Crystal	Case	Theory	Remark	Thermochemical threshold energy at 0 K [eV]
the gas-phase dissociative electron attachment e⁻ + CHF2OCH3 → CH3OCHF⁻ (rearranged) + F	parent molecule: difluoromethyl methyl ether	B2GP-PLYP-D3(BJ)//ωB97X-D3(BJ)	not checked against measurements	2.24